Computed values

PdTe/Si(110) Schottky contact by r2SCAN meta-GGA -> interfacial energy 0.59 J m-2
YC2 on CdS(10-10) by r2SCAN meta-GGA -> interfacial energy -1.22 J m-2
Rh2Si on Si(111), with segregated Au by r2SCAN meta-GGA -> interfacial energy 0.20 J m-2
Hf/In<sub>2</sub>AsP(001) Schottky contact by r2SCAN meta-GGA -> interfacial energy -1.00 J m-2